DFT results

O vacancy near the interface of SiO2 on polar GaN surfaces, 1.1 Å into the amorphous SiO2 from interface 2, the N face, (000-1), of GaN against SiO2, total charge 0, reaction: Si-Si + a free H atom → Si• + H-Si, or a bridge of H | RPBE (remark: one path at one site in one model; not checked against measurements) | E_init relative to the isolated neutral site and a free H atom: 0.06 eV | TS energy vs. the neutral site alone plus a free H atom: 0.49 eV | FS energy w.r.t. neutral site + H atom at infinite separation: -0.92 eV